ordered TiGe$_{0.5}$Si$_{1.5}$ in C222$_1$; r2SCAN; E$_f$ -0.47 eV atom⁻¹
AlNbTiC in P$\bar{3}$m1; r2SCAN; E$_f$ -0.70 eV atom⁻¹
Co$_3$Si in P6$_3$/mmc; LDA; E$_f$ -0.40 eV atom⁻¹
Rh$_3$ScGe$_2$ in P6$_3$/mmc; r2SCAN; E$_f$ -0.84 eV atom⁻¹
FeNa$_3$O$_3$ in P2$_1$/c; r2SCAN; E$_f$ -1.67 eV atom⁻¹
Zn6VO4(PO4)3 in P1; r2SCAN; E$_f$ -2.13 eV atom⁻¹
ZrSc$_2$O$_5$ in Cmc2$_1$; r2SCAN; E$_f$ -3.80 eV atom⁻¹
Ga$_{12}$Ru in Im$\bar{3}$m; r2SCAN; E$_f$ -0.05 eV atom⁻¹
Ta2Se in P4/nmm; rev-vdW-DF2; E$_f$ -0.46 eV atom⁻¹
Hg$_5$Nd$_2$ in Ibam; r2SCAN; E$_f$ -0.49 eV atom⁻¹
MnCuAl2 in P4/mmm; r2SCAN; E$_f$ -0.28 eV atom⁻¹
orthorhombic nickel arsenate; r²SCAN+U+rVV10; E$_f$ -1.41 eV atom⁻¹; vs measured: Ni3(AsO4)2 (phase not stated): formation enthalpy -1849.3 kJ/mol (298.15 K)
Rh$_4$Sc$_5$Si$_6$ in Immm; r²SCAN+rVV10; E$_f$ -1.08 eV atom⁻¹
LiLa3Ti4O12 in Cm; r²SCAN+rVV10; E$_f$ -3.51 eV atom⁻¹
Ti$_3$ScN$_4$ in Pm$\bar{3}$m; r2SCAN; E$_f$ -1.97 eV atom⁻¹
NbNaO$_2$ in P6$_3$/mmc; r²SCANh; E$_f$ -2.48 eV atom⁻¹